DFT results

compound	system	method	remark	F-Al separation at the saddle point (bond formed in the reaction) [angstrom]	C-O separation at the saddle point (bond formed in the reaction) [angstrom]	interatomic C-F distance in the activated complex (bond cleaved by the reaction) [angstrom]	lower bound on the barrier's imaginary frequency along the reaction coordinate at the transition state [cm^-1]
amorphous Al$_{2}$O$_{3}$ at zero adsorbate coverage	ligand transfer O* + CF4 → O-CF3* + F*, which hands F to a top Al atom (originally bonded to 3 O), in-plane supercell area: 1.11 nm2	r2SCAN+rVV10	one patch of a glass that a learned potential made	1.76	2.24	1.96	300